DFT results

rock-salt NaCl (Fm-3m) by GGA-PBEsol => optical permittivity ε_opt 2.57 [measured: electronic permittivity = 2.25 (cubic)]